1. TiNbSi (space group P-62m), (10-10)-oriented surface, 5.9 Å film: mBEEF work function 3.93 eV
2. Nb3W (space group R-3m), neutral tungsten-site vacancy, 32-atom cell: HSE03 density of states within about 0.4 eV of the Fermi level 0.986 states/eV per atom